With DFT (r2SCAN), we obtain for nickel on the gallium sublattice at a threading edge dislocation with b = 1/3⟨11-20⟩ in hexagonal GaN [P6$_{3}$mc, No. 186] (Burgers vector 1/3⟨11-20⟩, line along [0001], glide plane (1-100), core structure: 5/7 ring, one defect per 10.4 Å of line) a Ni nearest-neighbour distance at the dislocation core (q = +1) of 1.85 Å, a net atomic charge of Ni at the dislocation core from Löwdin population analysis, charge state +1 of 1.06 e, a Hirshfeld magnetic moment of Ni at the dislocation core in charge state +1 of 1.25 Bohr magnetons, a distance of the lowest-energy site from the dislocation core centre, charge state +1 of 1.2 Å and a Voronoi excess volume, before segregation, of its most favourable core site at charge +1 of 12.8 %. With LC-ωPBE-D3(BJ)/SMD//B3LYP-D4 with no outer waters, we obtain for the reaction [MoO$_{2}$(OH)$_{2}$(H$_{2}$O)] + C$_{4}$H$_{6}$O$_{5}$ ⇌ [MoO$_{2}$(C$_{4}$H$_{4}$O$_{5}$)(H$_{2}$O)$_{2}$] + H$_{2}$O in aqueous solution (ligand, in any protonation state: L-malate) (remark: not checked against measurements, and ωB97M-V/SMD's mean absolute error on binding constants is 8.1 log units) a logarithm of the equilibrium constant (log_10 K) at 25 °C of 1.9. Calculations on Bi single atom + V_S(top) + V_S(bottom), same column, in free-standing 1H-NbS$_{2}$ monolayer with RPBE on rev-vdW-DF2 geometries (remark: not checked against measurements) yield a cross-layer diffusion barrier starting at the landing site of 2.37 eV. With LAK on r2SCAN geometries, we obtain for a Ga atom (bonded to 5 O; 2.73 Å from the defect) at an O vacancy (charge 0; the missing O was bonded to 1 Ga and 2 Zn; nearest metals Ga at 1.5 Å, Zn at 1.7 Å, Zn at 1.9 Å, Ga at 2.7 Å and Ga at 2.7 Å) in amorphous InGaZnO4 (cooled at 270 K/ps) (remark: such values missed their lab check; a learned potential made the glass; includes a lasting rearrangement of the glass; the sign means little, as η is near 1) a NQCC C_Q for Ga-71 of -13.6 MHz. With r2SCAN+rVV10, we obtain for Si$_{2}$Cl$_{6}$ adsorbed at the bare ($\bar{1}$11) face of monoclinic HfO$_{2}$ (molecular adsorbate, areal density 0.76 nm⁻²) (remark: at best metastable, as a reacted form is lower in r2SCAN+rVV10) a total Bader charge summed over the adsorbate atoms, net of nuclear charge of 0.05 e and a vacuum energy level shift on adsorption of 0.55 eV. Calculations on the reaction H(g) + Cl* → HCl(g) (abstraction by a radical) at a surface Si atom on Cl-terminated Si(001)-(2×1) under −1.5% in-plane strain (cell cross-section 2.29 nm² parallel to the surface) with transition-state theory on HSE06-D3(BJ)//r2SCAN+rVV10 with a CCSD(T) cluster correction (remark: r2SCAN+rVV10 missed its lab check on barriers) yield a log₁₀ of the rate of crossing the barrier from the gas, per free site, in s⁻¹, at p = 1 Torr and T = 400 °C of 2.0, a log₁₀ of the rate of crossing the barrier from the gas, per free site, in s⁻¹, at p = 1 Torr and T = 600 °C of 2.9, a log₁₀ of the rate of crossing the barrier from the gas, per free site, in s⁻¹, at p = 1 Torr and T = 800 °C of 3.5 and a log₁₀ of the rate of crossing the barrier from the gas, per free site, in s⁻¹, at p = 1 Torr and T = 1000 °C of 3.9. Calculations on TiO$_{2}$:Al (rutile, 2 Al_Ti + 1 V_O in 16 f.u.) (most stable configuration found, (001)-oriented film, 0% in-plane biaxial strain, Cm symmetry, axes of the ideal rutile cell, a ≤ b) with DFT-PBEsol (remark: not checked against measurements) yield an a of 4.580 Å, a unit-cell edge length b of 4.580 Å, a unit-cell dimension c of 2.933 Å, a V per formula unit of 30.76 Å3 and a largest cell-angle deviation Δθ$_{max}$ from 90° of 1.1 deg. Calculations on hydrogen interstitial (H_i) in amorphous In-Ga oxide with In:Ga = 1:5 (mean value over the sites) with HISS (remark: a learned potential made the glass; not checked against measurements) yield an E$_{m}$,min for one proton hop to another O, q = +1 of 0.88 eV. With PBE0-D3(BJ), we obtain for the gas-phase reaction AlMe2(OSiH3) → AlMe2 + OSiH3 (remark: not checked against measurements) an enthalpy of bond dissociation at 298 K of 544.9 kJ mol⁻¹ and a ΔrS(298 K, 1 bar) of 135 J/(mol K). With PBEsol ΔSCF on r2SCAN+rVV10 geometries, we obtain for a surface Si atom (bonded to 2 Co and Si, and to C of the adsorbate; 0.1 Å above the adsorbate-free surface's top heavy atom) beside reacted CF (split into C (on Si) and F (on Si)) on Si-terminated bare CoSi$_{2}$(111) surface (outermost trilayer Si-Co-Si) (at a coverage of 0.91/nm²) (remark: its lab check passed, but had no case like this; other products may be lower) an E$_{B}$(Si 2p3/2) (E$_{F}$ = 0, calibrated to one experimental line) of 99.37 eV and a Si 2p3/2 BE shift from the substrate signal of -0.21 eV. With transition-state theory on r2SCAN+rVV10, we obtain for the reaction O-H* + HfCp2Me2 → O-Hf(C5H5)2Me* + CH4 (HfCp2Me2 = bis(cyclopentadienyl)dimethylhafnium) at a full inhibitor layer of butylphosphonic acid (bound by BuPO3H2 + OH* → PC4H10O3* + H2O; 3.4 per nm²), less one molecule per cell, on amorphous SiO$_{2}$ with 4.1×10¹⁴ OH/cm² (lateral cell area 1.45 nm², under 10 Pa of gas) (remark: not checked against measurements; a higher saddle may lie on the way; one patch of a glass that a learned potential made; the slab has a lower form; with estimated vibrations) a lg(A/s⁻¹) for the forward reaction of the adsorbed reactant, T = 250 °C of 10.4 and a log10 k$_{fwd}$ (k$_{fwd}$ in s⁻¹, adsorbed reactant) at 250 °C of 2.7. With RPBE on r2SCAN geometries, we obtain for vacancy-mediated migration of zinc in cubic RuAl [Pm$\bar{3}$m, No. 221] (substituting for Ru, as a complex with a vacant Ru site) (remark: not checked against measurements; an upper bound; activation energies built on it missed their lab check) an activation energy for migration in three dimensions of 2.25 eV and an E$_{saddle}$,max (solute hops) − E$_{min}$ (solute–vacancy pair) of 1.74 eV. Calculations on gaseous Hf(MeCp)(OiPr)3 with PBE0-D3(BJ) yield a permanent dipole moment of 0.79 D, an orbital energy of the HOMO of -6.57 eV, a calculated H-L gap of 6.34 eV, a zero-point energy (ZPE) of 1063.8 kJ mol⁻¹, an absolute entropy at 298 K (standard state) of 716 J/(mol K) and a harmonic vibrational frequency of the most intense IR band of 1209 cm-1. Calculations on gaseous GaCl2(dmp) (name: dichloro(3-dimethylaminopropyl)gallium) with ωB97M-V//ωB97X-D3(BJ) yield a C 2p character of the vertically ionized orbital of 47 %, a Cl 3p character of the vertically ionized orbital of 28 %, a N 2p character of the vertically ionized orbital of 8 %, a H 1s character of the vertically ionized orbital of 7 % and a r$_{rms}$ of the orbital vacated on vertical ionisation of 2.2 Å. Calculations on NbBr$_{2}$(ads) → NbBr(ads) + Br(ads) on Si-terminated NbSi$_{2}$(10$\bar{1}$2) with harmonic transition-state theory on RPBE//rev-vdW-DF2 yield a log10 of the reverse rate constant in s⁻¹ at 300 °C, per site at unit coverages of 7.8. Calculations on the dissociation of gaseous Si$_{2}$H$_{5}$Cl into SiH$_{2}$Cl and SiH$_{3}$ (parent molecule: chlorodisilane) with B2GP-PLYP-D3(BJ)//ωB97X-D3(BJ) (remark: not checked against measurements) yield a D_0 of 3.21 eV. With PBE0-D3(BJ) on r2SCAN+rVV10 geometries, we obtain for the reaction Si-C + H2 → Si-H + H-C of one molecule with one Si-C bond in hydrogenated amorphous silicon carbide (a-SiC:H, 42 at.% H, Si$_{40}$C$_{44}$H$_{60}$ cell) (single typical site: bond length 1.88 Å, Si under attack with 1 H and 3 C neighbors, departing C with 2 H and 2 Si neighbors at 108°, 111° and 112° to the bond) (remark: not checked against measurements; the glass is a bond-switching model) a relative energy ΔE of the reactant complex (free gas + empty glass = 0) of 0.14 eV. With RPBE//rev-vdW-DF2, we obtain for HN(CH$_{3}$)$_{2}$* → CH$_{3}$NHCH$_{2}$* + H* on Ir(111) (remark: not checked against measurements) a reaction energy for separately adsorbed reactants and products of -0.12 eV. Calculations on the gas-phase reaction AlCl → Al + Cl with rev-vdW-DF2//PBE0-D3(BJ) (remark: not checked against measurements) yield a Δ$_{r}$H(298 K) of 501.4 kJ mol⁻¹. With rev-vdW-DF2 on r2SCAN+rVV10 geometries, we obtain for one Ni atom on free-standing monolayer 1H-MoS2 with one Mo vacancy (remark: the same calculation in r2SCAN+rVV10 missed its lab check) an adsorption energy at the most stable site, relative to the isolated atom (positive = bound) of 7.44 eV, a saddle-point energy for permeation relative to the free atom of -7.31 eV, an energy at the global minimum site vs. adatom on the pristine sheet of -4.01 eV and an energy difference between the penetration transition state and an adatom on the pristine sheet, positive if the transition state is higher of -3.89 eV. With DFT (LDA), we obtain for polar orthorhombic (Pca21) Hf0.5Zr0.5O2 with Mg on 3.12% of the cation sites and compensating vacancies on 1.56% of the O sites (clamped to the polar phase's (111) plane at +1% biaxial strain, in its own lowest orientation, one quasi-random Zr16Hf15MgO63 cell) (remark: not checked against measurements) a ΔE vs. polar Pca21 film of 0.0 meV per formula unit. Calculations on a Ga atom (bonded to 4 O; 3.85 Å from the defect) at interstitial H (charge -1; as H on metal; nearest metals In at 1.8 Å, Ga at 1.9 Å, Ga at 3.2 Å, In at 3.3 Å and Ga at 3.7 Å) in amorphous indium-gallium oxide (1:2 In:Ga) with DFT (r2SCAN) (remark: not checked against measurements; a learned potential made the glass; usually not the lowest form at this charge; without the cell's charged background, about 0.2 eV higher per unit of positive charge; with the core hole its sign may differ) yield an initial-state Ga 1s binding energy relative to the average for gallium in the defect-free film of 0.14 eV and a change in the atom's initial-state Ga 1s binding energy on introducing the defect of 0.01 eV. Calculations on gaseous ReBr (name: rhenium monobromide) with ωB97M-V//ωB97X-D3(BJ) (remark: not checked against measurements) yield an E(neutral) − E(anion) at the anion's equilibrium geometry of 2.11 eV. Calculations on the reaction [C4H10N]* + Ru(EtCp)2 → EtCp* + [C4H10N]Ru(EtCp) (Ru(EtCp)2 = bis(ethylcyclopentadienyl)ruthenium) at a full inhibitor layer of butylamine (bound by BuNH2 → C4H10N* + ½ H2; 6.1 per nm²), less one molecule per cell, on pristine Cu(111) (cell footprint 1.48 nm²) with optB88-vdW//r2SCAN+rVV10 (remark: not checked against measurements; a higher saddle may lie on the way; an inhibitor lifts off the surface, over an unknown barrier; from a constrained structure, not a true saddle; includes a rearrangement of the surface; the reference layer relaxed to a lower form; the top may be a constrained point on the way into the layer) yield a TS energy relative to separated reactants of 1.69 eV and an activation barrier from the adsorbed state of 2.71 eV. With harmonic transition-state theory on rev-vdW-DF2, we obtain for the reaction RhF* → Rh* + F* on Rh(111) precovered with 6.0 N per nm² (1.01 nm² cell) (remark: this method missed its lab check on clean surfaces' barriers; the layer has a lower arrangement that the search missed) a log10 k$_{fwd}$ (s⁻¹) at 200 °C of 3.8, a log10 k$_{fwd}$ (s⁻¹) at 300 °C of 5.3, a log10 k$_{fwd}$ (s⁻¹) at 400 °C of 6.3 and a log10 of the reverse rate constant in s⁻¹ at 300 °C, per site at unit coverages of 8.9. Calculations on MoCl adsorbed on Si-terminated tetragonal MoSi2(112) precovered with 12.1 O per nm² (1.24 nm² cell) with optB88-vdW//rev-vdW-DF2 (remark: the same calculation in rev-vdW-DF2 missed its lab check on clean surfaces; the surface itself rearranges; the layer rearranges into a higher form than its reference, and a lower one may exist; an adsorbed atom has sunk below the surface; the layer has a lower arrangement that the search missed; may include a further rebuilding of the surface) yield an E$_{f}$ [reference phases: Mo(s), HCl(g), H$_{2}$(g)] of 0.62 eV and a ΔE$_{ads}$ relative to the clean surface (positive = weaker adsorption) of 2.10 eV. Calculations on gaseous FeCp(NH2) (name: amido(cyclopentadienyl)iron) with B2GP-PLYP-D3(BJ)//ωB97X-D3(BJ) (remark: not checked against measurements) yield a vertical ionization energy of 7.75 eV. Calculations on gaseous MoCl5(SMe) (name: pentachloro(methanethiolato)molybdenum) with binary-encounter-Bethe (BEB) theory on Hartree-Fock orbitals with an ωB97M-V threshold (remark: not checked against measurements; its ionization threshold is unsure; Hartree-Fock's electronic state may differ from DFT's; spin-contaminated) yield a total ionisation cross section σ$_{ion}$ for 10 eV electrons of 0.149 Å², a total ionisation cross section σ$_{ion}$ for 12 eV electrons of 0.560 Å², a total ionisation cross section σ$_{ion}$ for 15 eV electrons of 3.02 Å², a total ionisation cross section σ$_{ion}$ for 20 eV electrons of 8.98 Å², a total ionisation cross section σ$_{ion}$ for 30 eV electrons of 17.1 Å² and a total ionisation cross section σ$_{ion}$ for 50 eV electrons of 23.8 Å². With B2GP-PLYP-D3(BJ)//ωB97X-D3(BJ), we obtain for the gas-phase dissociative electron attachment e⁻ + Rh(Me-amd)(C2H4)2 → Rh(C2H4)2⁻ + Me-amd (Me-amd: N,N'-dimethylacetamidinato) (remark: not checked against measurements) a thermodynamic energy threshold E$_{thr}$ at 0 K of 2.29 eV. With r2SCAN+rVV10, we obtain for Sc-substituted wurtzite AlN (27.1% cation-site substitution) ((0001) thin film under -1% biaxial strain, one quasirandom Al$_{35}$Sc$_{13}$N$_{48}$ supercell, monodomain state) an e33^clamped-ion of -0.57 C/m², an e33 − e33^(0), with e33^(0) the clamped-ion term of 2.50 C/m² and an unrelaxed-ion elastic constant C33 of 398 GPa. Calculations on breakdown of Ru(PF$_{2}$)$_{2}$(PF$_{3}$)$_{2}$ already adsorbed on ruthenium (0001) into Ru(PF$_{2}$)$_{2}$(PF$_{3}$)* and PF$_{3}$* with harmonic transition-state theory on rev-vdW-DF2 (remark: this method missed its lab check on barriers; a ligand is bound by another atom than usual) yield a log10 of the reverse rate constant in s⁻¹ at 300 °C, per site at unit coverages of 3.1. With ωB97M-V//ωB97X-D3(BJ), we obtain for gaseous B(OH2) (name: aquaboron) a B 2p character of the vertically ionized orbital of 92 %, a proportion of the orbital losing an electron on vertical ionization that is not described by the free atoms' occupied shells of 7 % and a r$_{rms}$ of the orbital vacated on vertical ionisation of 1.5 Å.